DFT results

Q: What does HSE03 give for NiPt3TiSi3 (Cmm2, #35) (remark: doubtful: it includes the strain energy of another functional's geometry)?
A: The ΔH_mix relative to Ni4TiSi3 (Cmm2) and Pt4TiSi3 (Cmm2) is 12.04 meV per atom.